[DFT (LDA)] SrCaAl4O8 [Imm2, No. 44], neutral missing O atom (VO) (site 3 of 3), 42-atom cell: calculated widest gap near the Fermi level = 2.856 eV, calculated gap between filled and empty levels = 2.856 eV
[hybrid DFT (HSE06)] Pd7Au2 [P-31m, No. 162], neutral antisite Pd on the Au sublattice (PdAu), 27-atom cell, Au-rich (remark: doubtful: it includes the strain energy of another functional's geometry): formation energy = 0.25 eV
[DFT (PBEsol)] L12 Ni3Al, Ni-site Pt (PtNi), 1 in 24: density of states within about 0.4 eV of the Fermi level = 0.948 states/eV per atom, spin polarisation near the Fermi level = -23.91 %, net spin moment of the cell = 5.468 μB, largest spin moment on one atom = 0.290 μB
[rVV10] YBr3 [R-3]: volume = 34.2 Å³ per atom
[MACE-MPA-0+D3(BJ) (machine-learned potential)] Sc5In3N8 [P4mm]: shear modulus (Hill average) = 128.5 GPa, Young's modulus (Hill average) = 315.1 GPa, elastic constant C11 = 384.8 GPa, elastic constant C12 = 83.04 GPa, elastic constant C13 = 115.2 GPa, elastic constant C33 = 329.7 GPa
[DFT (PBEsol)] Fe3Al2Si3 [P-1], Hg substituting for Al (15-fold site), 1 in 8: calculated gap between filled and empty levels = 0.000 eV
[rev-vdW-DF2] Au2FeCoF12 [P-1, No. 2]: volume = 13.6 Å³ per atom
[r2SCAN+rVV10] PtSn2V2Se10 [Cm, No. 8]: density of states within about 0.4 eV of the Fermi level = 0.470 states/eV per atom, spin polarisation near the Fermi level = 48.31 %, largest spin moment on one atom = 1.625 μB